Computed values

Nb2TiMo (space group P4/mmm, tetragonal) by PET-OMat-S (machine-learned potential) → bulk modulus 159 GPa
Pb2SnSiP4 (space group I-4, tetragonal) by SOGGA11 (remark: doubtful: it relaxed to a cell whose proportions differ from the given one's by over 8%) → mean electron mass 0.19 electron masses